Calculated properties

According to optB86b-vdW on r2SCAN geometries, Mg in solid solution in ditantalum nitride (space group P$\bar{3}$1m) (chemical-potential range limited by precipitation of the pure elements or by vacancies forming spontaneously, without other compounds as competing phases) (remark: the same calculation in r2SCAN missed its lab check) has an equilibrium activation energy for diffusion by the Ta vacancy mechanism, relative to its most stable site (Ta-rich limit) of 6.35 eV and an equilibrium activation energy Q for diffusion via Ta vacancies in the N-rich limit, measured from its lowest-energy site of 4.80 eV.
According to TASK on r2SCAN+rVV10 geometries, a short-circuited Pt(111)/Hf$_{0.5}$Zr$_{0.5}$O$_2$(111)/Pt(111) capacitor with the film in the ferroelectric Pca2_1 phase (6 cation planes thick, ordered alloy, fcc Pt strained to fit the film, abrupt single-domain model, polarization counted from cubic fluorite, with 1/2 N added for each outermost cation at its top interface, polarized away from the top interface) (remark: not checked against measurements; an electrode reconstructed; an electrode reconstructed in the reference capacitor) has a ΔΦ$_{Bn}$ (top interface, vs. stoichiometric interface) of 0.51 eV.
At the PBE0-D3(BJ)/SMD//B3LYP-D4 with no outer waters and a literature proton hydration energy level, the aqueous equilibrium [Co(C3H4N2)(H2O)5]³⁺ ⇌ [Co(C3H4N2)(OH)(H2O)4]²⁺ + H⁺ (ligand, in any protonation state: imidazole) (remark: the same calculation in ωB97M-V/SMD missed its lab check; the method's mean absolute error on like measurements is 4.1 log units; a species may have a lower form) shows a pK_a at 25 °C of -3.1.
At the RPBE//rev-vdW-DF2 level, a layer of adsorbed AlCl on Al-terminated D0₂₃-ZrAl$_3$(110) (1.47 nm² surface supercell) (remark: not checked against measurements) shows an average adsorption energy per adsorbate at a coverage of 0.7 nm⁻² (negative if bound) of -1.60 eV, an average adsorption energy per adsorbate at a coverage of 2.7 nm⁻² (negative if bound) of -1.73 eV, an average adsorption energy per adsorbate at a coverage of 4.1 nm⁻² (negative if bound) of -1.70 eV, an average adsorption energy per adsorbate at a coverage of 5.4 nm⁻² (negative if bound) of -1.67 eV, an average adsorption energy per adsorbate at a coverage of 6.8 nm⁻² (negative if bound) of -1.56 eV and an average adsorption energy per adsorbate at a coverage of 8.2 nm⁻² (negative if bound) of -1.48 eV.
According to r2SCAN, a vacancy of O next to a vacancy of Zr in HfZrO4 (space group Pc) (on the O site with 2 Hf + 1 Zr neighbours at a mean 2.11 Å, net spin 0 μB at charge +2 and 1 μB at charge +1, in a metastable form at charge +2) (remark: a lower electronic state was found; one charge would lose its carrier to a band; one vibration describes it poorly; from an extrapolated curve; such barriers missed their lab check, and real ones can be far lower) has a classical electron-capture energy barrier from the crossing of the configuration-coordinate curves, initial charge +2 of 1.04 eV.
According to HSE06, the Ti-N pair (Ti$_\text{Hf}$–N$_\text{O}$) in monoclinic hafnium oxide (space group P2$_1$/c) (charge +2, spin 1/2, on the O site with 3 Hf at a mean 2.08 Å, about C1 symmetry, nucleus: N with 1 O at 1.37 Å, 1 Ti at 2.01 Å and 1 Hf at 2.34 Å, part of the defect and with the most spin) has a ¹⁴N principal hyperfine coupling constant (smallest in magnitude) of -3.68 MHz, a ¹⁴N principal hyperfine coupling constant (middle by magnitude) of -8.97 MHz, a largest-magnitude principal value of the ¹⁴N hyperfine tensor of 115 MHz and a part of the ¹⁴N hyperfine constant a$_{iso}$ due to core-electron spin polarization of -42.0 MHz.
According to rev-vdW-DF2, the bond-breaking step CH$_3$CH$_2$I* → CH$_2$CH$_2$I* + H* on fluorine-precovered ruthenium (0001), 11.8 F nm⁻² (1.02 nm² surface supercell) (remark: the barrier may be far too high, as the path may not begin at the reactant's lowest pose) has a carbon-hydrogen distance in the activated complex (bond being broken) of 1.81 Å, a magnitude of the TS imaginary frequency with the slab atoms held fixed of 524 cm-1, a net adsorbate charge at the transition state from Bader analysis of 0.41 e and a zero-point energy correction to the forward activation energy of -0.14 eV.
According to r2SCAN+rVV10, a loss peak (mostly the scissor of OH2 bonded to La) in the infrared difference spectrum (after less before, reacting groups only, field normal to the surface, 20 cm-1 line width) of the step La-O-H* + HfCl4 → La-O-HfCl3* + HCl (earlier: LaCp3 binds at O-H and loses Cp as CpH, then H2O replaces the grafted group's Cp with OH, releasing CpH (twice)) on hydroxylated α-cristobalite SiO$_2$(101) (single silanols, 4.9 OH/nm²) (1.6 nm² supercell) (remark: such values missed their lab check in r2SCAN+rVV10; other bonds also changed, which the equation doesn't show; the product may have lower forms) has a ν̃_harm of 1644 cm-1.
According to PBEsol, an individual C atom on the (0001) surface of Hf (remark: not checked against measurements; the adatom is metastable, as it's lower once it enters or rearranges the surface) has an adatom adsorption energy E$_{ads}$ (gas-phase atom as zero, negative if bound) of -8.744 eV.
According to r2SCAN ΔSCF on r2SCAN+rVV10 geometries, a surface Ti atom (bonded to 5 O, and to F of the adsorbate; 0.8 Å below the adsorbate-free surface's top heavy atom) beside reacted SiF4 (split into F3Si (on O and Ti) and F (on Ti)) on bare (101) surface of anatase TiO$_2$ (surface coverage 0.86 nm⁻²) (remark: its lab check passed, but had no case like this; its calibration, in a metal, may not carry over; other products may be lower; less sure for a transition metal in a compound) has a binding energy E$_b$ of the titanium 2p3/2 level with respect to the vacuum level of the surface without adsorbates (calibrated to one measured line) of 463.32 eV.
At the r2SCAN level, a Ga atom (bonded to 4 O at 1.83 to 1.90 Å) in a-In-Ga-O (cation ratio In:Ga = 1:1) (defect-free, melt-quenched sample 8) (remark: such values missed their lab check; a learned potential made the glass; the sign means little, as η is near 1) shows a ⁷¹Ga C_Q of -9.4 MHz and an EFG asymmetry parameter η of 0.94.
At the HSE06+D3(BJ) level, W on Hf's site near the interface of amorphous HfO2 on monolayer WS2 (2.3 Å into the amorphous HfO2 from interface 1, at a site bonded to 6 O) (remark: one site in one model) shows a net magnetic moment (spin only) in charge state 0 of 0.00 Bohr magnetons, a d$_{min}$ of the W atom (bond to O, q = 0) of 1.796 Å and a partial charge of the tungsten atom from intrinsic atomic orbitals, charge state 0 of 1.48 e.
According to HISS, vacant O site near the boundary between non-crystalline Y$_2$O$_3$ and non-crystalline SiO$_2$ (z = 1.7 Å into a-Y$_2$O$_3$ (z = 0 at interface 1), bonding neighbors: 4 Y) (remark: one site in one model; a metastable level in HSE06; the glass itself may hold the carrier; not converged with the cell's size; a lower structure may be missing; the same calculation in HSE06 missed its lab check) has a thermodynamic transition level ε(+2/+1) relative to the valence band maximum of amorphous Y$_2$O$_3$ of 5.05 eV.
According to harmonic transition-state theory on RPBE//rev-vdW-DF2, the bond-breaking step MoOF$_4$* → MoF$_4$* + oxygen adatom on molybdenum (110) with a preadsorbed CO density of 10.7 nm⁻² (1.12 nm² surface supercell) (remark: a ligand has nearly left the adsorbed molecule; the barrier may be far too high, as the path may not begin at the reactant's lowest pose; the saddle has no imaginary mode on a rigid slab; may be too fast, as any rise to the separated fragments isn't counted; the reactant is unbound in this method, so this means little) has a log10(k$_f$/s⁻¹) at 200 °C of 4.1, a log10(k$_f$/s⁻¹) at 300 °C of 5.6 and a log10(k$_f$/s⁻¹) at 400 °C of 6.6.
At the HSE06-D3(BJ)//r2SCAN+rVV10 level, the reaction O-H* + AlBr3 → O-AlBr2* + HBr (first ligand exchange) on hydroxyl-terminated α-Al$_2$O$_3$(0001), 15.3 bridging OH per nm² (surface cell area 1.37 nm²) (remark: not checked against measurements) shows a reaction energy from separated reactants to separated products, best site found of -2.07 eV.
According to r2SCAN, an In atom (bonded to 5 O; to 6 O without the defect; 2.62 Å from the defect) at an O vacancy holding two H (charge +2; as one H on metal and a hydroxyl; the missing O was bonded to 4 In; nearest metals In at 2.0 Å, In at 2.3 Å, In at 2.4 Å, In at 2.9 Å and In at 4.0 Å) in amorphous In$_2$O$_3$ (remark: not checked against measurements; a learned potential made the glass; without the cell's charged background, about 0.2 eV higher per unit of positive charge; with the core hole its sign may differ) has an In 1s binding energy shift in the initial-state approximation, relative to the In mean in the pristine film of 0.34 eV and an initial-state contribution to the In 1s binding energy shift, referenced to the same atom with no defect present of 0.37 eV.
According to CCSD(T)//ωB97X-D3(BJ), the gas-phase electron-impact dissociative ionization e + Co(CO)(NO)(N$_2$) → Co(CO)(N$_2$)⁺ + NO + 2e (remark: not checked against measurements; a large triples correction) has a thermochemical reaction threshold ΔE(0 K) of 8.61 eV.
According to HSE06 on r2SCAN geometries, an extra Ca atom in phosphosilicate glass with one P to eight Si (charge +2, Fermi level at mid-gap, mean over cells' lowest sites) (remark: not checked against measurements; the glass is a bond-switching model) has a solution energy with a gas-phase Ca atom as reference of -4.57 eV.
According to r2SCAN-D4/SMD//B3LYP-D4, aqueous Si–N bond breaking in Si(NHSiH$_3$)$_2$(OH)–NHSiH$_3$ (model cluster for silicon nitride) by HOAc (microsolvated by 3 extra waters, 1 mol/L etchant, associative route) (remark: this method missed its lab check) has a Gibbs free energy of the reactant complex relative to the separated reactants at 25 °C of 16.4 kJ/mol, a ΔG of TS1 for Si-O bond formation at 25 °C with respect to the separate reactants of 49.8 kJ/mol, a Gibbs free energy of the intermediate (adduct) relative to the separated reactants at 25 °C of 19.7 kJ/mol, a G(TS2) − G(separated reactants) for the Si–N bond-breaking step at 25 °C of 36.5 kJ/mol and a Gibbs free energy of the product complex relative to the separated reactants at 25 °C of -0.9 kJ/mol.
According to rev-vdW-DF2 on r2SCAN+rVV10 geometries, one Ar atom in a-GeSe (at one cell's bottleneck, in a ring of 7 Ge and 6 Se atoms, centred 2.15 Å from the nearest atom of the undisturbed glass, closest contact Ar to Ge 2.80 Å) (remark: not checked against measurements; a learned potential made the glass; bonds of the glass change) has an overall permeation barrier along the optimal minimum-energy path (MEP) through the glass, referenced to the isolated gas species of 2.53 eV and a diffusion activation energy E$_D$ (maximum along the most favourable pathway through the glass, measured from the most stable site) of 2.03 eV.
According to r2SCAN+rVV10, Hf$_{0.5}$Zr$_{0.5}$O$_2$ in the centrosymmetric, antipolar orthorhombic Pbca structure (in-plane lattice fixed to the polar phase's (011) plane at -1% biaxial strain, most stable orientation of this phase, one Hf$_{16}$Zr$_{16}$O$_{64}$ special quasirandom structure) (remark: not checked against measurements) has a pseudocubic lattice parameter, shortest axis of 5.014 Å, a pseudocubic lattice parameter b$_{pc}$, with a$_{pc}$ ≤ b$_{pc}$ ≤ c$_{pc}$ of 5.061 Å and a long-axis lattice parameter of the pseudocubic cell of 5.198 Å.
At the rev-vdW-DF2 + harmonic transition-state theory level, outward diffusion of S at the Si-terminated NbSi2(10-12) surface (1.0 S atoms/nm², from its most stable site up to 2.15 Å deep to that on the surface) (remark: not checked against measurements; a host atom moved far off its site; metastable, as a structure with a displaced host atom lies over 1 eV lower; a lower route may have been missed; rough, as the saddle is mainly a motion of other atoms; the saddle leads to a state with a displaced host atom) shows a log₁₀(k/s⁻¹) at 200 °C of 10.5, a log₁₀(k/s⁻¹) at 300 °C of 10.9 and a log₁₀(k/s⁻¹) at 400 °C of 11.2.
According to HSE06, Ge replacing Hf in zircon-type hafnium silicate (total spin moment of 1 μB in the -1 charge state and 0 μB in the -2 charge state) (remark: one charge is never the lowest (negative U); such values missed their lab check) has a relaxation energy in charge state -1, from the equilibrium geometry of charge state -2 of 1.27 eV, an electron–phonon coupling strength (Huang–Rhys factor) in charge state -1, from the geometry of charge state -2 of 32, a 1D effective phonon energy ħΩ, charge -1, -1/-2 CCD of 33 meV, a relaxation energy in charge state -2, from the equilibrium geometry of charge state -1 of 1.52 eV, an electron–phonon coupling strength (Huang–Rhys factor) in charge state -2, from the geometry of charge state -1 of 44 and a 1D effective phonon energy ħΩ, charge -2, -1/-2 CCD of 30 meV.
At the rev-vdW-DF2 level, (CH$_3$)$_3$CNH$_2$ on acac-precovered Rh(111) (1.9 acac/nm²) (1.57 nm² cell, acac: acetylacetonate) shows a smallest bond length between N of the adsorbate and Rh of the surface of 2.15 Å, a longest C-C bond length in the adsorbate of 1.54 Å and a d(C–N) in the adsorbate of 1.51 Å.
At the PBEsol ΔSCF on r2SCAN+rVV10 geometries level, a Cl atom (bonded to Ta; Cl-Ta 2.22 Å) of intact adsorbed TaCl5 on pristine (0001) facet of β-phase Si$_3$N$_4$ (surface coverage 0.67 nm⁻²) (remark: its lab check passed, but had no case like this; the surface is metastable, as it has a lower form; partly dissociated, with a bond stretched by over 18%; less sure, as electrons probably drifted into a level that the hole pulls down) shows a binding energy E$_b$ of the chlorine 2p3/2 level with respect to the vacuum level of the surface without adsorbates (calibrated to one measured line) of 205.41 eV.
At the r2SCAN level, an O atom (bonded to 1 In, 1 Ga and 1 Zn; to 1 In, 1 Ga and 2 Zn without the defect; 3.40 Å from the defect) at interstitial H (charge -1; as a hydroxyl; nearest metals Zn at 2.2 Å, Zn at 2.4 Å, In at 2.5 Å, Zn at 2.7 Å and In at 2.7 Å) in amorphous mixed oxide of indium, gallium and zinc in the atomic proportions 5:1:6 (remark: such values missed their lab check; a learned potential made the glass; it may ionize in a larger cell; metals trap two of the electrons, and in HSE06 such forms are almost never as stable as charge +1) shows a C_Q(¹⁷O) of 5.13 MHz and an EFG asymmetry parameter η of 0.40.
At the r2SCAN with half a core hole level, an O atom (neighbours Ga at 2.02 Å (which has 5 O), In at 2.11 Å (4 O), In at 2.14 Å (5 O); 2.54 Å from the defect) at an O vacancy (charge 0; the missing O was bonded to 2 In and 2 Ga; nearest metals Ga at 1.6 Å, In at 2.0 Å, In at 2.2 Å, Ga at 2.2 Å and Zn at 3.5 Å) in amorphous mixed oxide of indium, gallium and zinc in the atomic proportions 2:3:1 (1 eV broadening, energies calibrated against the measured ZnO peak) (remark: not checked against measurements; a learned potential made the glass) shows an O K-edge XAS peak cross-section (1st of 3 peaks) of 1.01 Mb, an oxygen K-edge photoabsorption cross section at peak 2 of 3 of 0.78 Mb and an O K-edge XANES intensity at the top of peak 3 of 3 (as a cross section) of 0.46 Mb.
At the RPBE on rescaled r2SCAN geometries level, a free-standing (110) nanofilm (thickness 1.75 nm) of hafnium nitride (space group Fm$\bar{3}$m) (number of atomic layers N = 11) shows a maximum atomic magnetic moment of 0.32 Bohr magnetons, a minimum local magnetic moment (negative if antiparallel to the largest) of -0.01 Bohr magnetons and a signed sum of atomic magnetic moments in the 22-atom cell of 0.67 Bohr magnetons.
At the r2SCAN+rVV10 level, the reaction O-H* + O-AlEt2* → (O)2AlEt* + C2H6 (later ligand exchange; following O-H* + AlEt3 → O-AlEt2* + C2H6; the grafted Al is bonded to one O and one OH of the surface) on hydroxylated h-La$_2$O$_3$(0001) with 10.0 OH/nm² (surface cell area 1.20 nm²) (remark: this method missed its lab check on barriers; may be largely strain; other bonds change too) shows an energy barrier of 1.09 eV and a reverse activation barrier measured from the adsorbed final state of 1.87 eV.
At the r2SCAN+rVV10 on rev-vdW-DF2 geometries level, an ordered monolayer of the carboxylic acid C19H38O2 (R-COOH → RCOO* + H*, R = octadecyl, H* on a surface anion) on bare tetragonal SrTiO3(001), SrO-ended (remark: this kind of calculation missed its lab check) shows a molecular surface concentration (3.3 or 4.95, whichever has the lower energy per molecule) of 3.30 molecules/nm².
At the HSE06 level, the vacancy-S pair (V$_\text{Si}$–S$_\text{C}$) in 4H-silicon carbide (4H polytype, charge -1, spin 1/2, on the hexagonal site of C and the quasi-cubic site of Si, about C1 symmetry, nucleus: Si with 4 C at 1.84 to 1.89 Å, 1.84 Å from the atom with the most spin) (remark: the isotropic part lacks core polarization) shows a ²⁹Si HFC A$_{xx}$ (principal value of smallest magnitude) of 32.6 MHz, a ²⁹Si hyperfine parameter A$_2$ (principal values ordered by magnitude) of 33.1 MHz and a largest-magnitude principal component of A(²⁹Si) of 35.4 MHz.
At the HSE06 on r2SCAN geometries level, an O atom (of a hydroxyl; neighbours Ga at 1.94 Å (which has 4 O), Zn at 2.03 Å (4 O), Zn at 2.28 Å (5 O); H at 0.986 Å; 0.99 Å from the defect) at interstitial H (charge -1; as a hydroxyl; nearest metals Zn at 2.4 Å, Ga at 2.4 Å, Zn at 2.4 Å, Zn at 2.7 Å and Ga at 3.1 Å) in amorphous mixed oxide of indium, gallium and zinc in the atomic proportions 2:1:3 (remark: such values missed their lab check; a learned potential made the glass; it may ionize in a larger cell; metals trap two of the electrons, and in HSE06 such forms are almost never as stable as charge +1) shows a C_Q(¹⁷O) of -5.25 MHz and an EFG asymmetry parameter η of 0.49.